Compound; Symmetry; Case; Theory; Result
orthorhombic NaAcPb₂Se₃S; Imm2, orthorhombic; -; TASK; calculated band gap 1.90 eV
orthorhombic PdCu₅Ag₃; Imm2, orthorhombic; -; N12; formation energy 0.02 eV/atom
monoclinic Ti₄Co₃Pt; C2/m, monoclinic; -; PBEsol+DMFT; calculated band gap 0.00 eV
monoclinic Zr₂Ni₇(0 0 1) surface; C2/m, monoclinic; 11.9 Å film; r2SCAN; surface energy 2.35 J/m2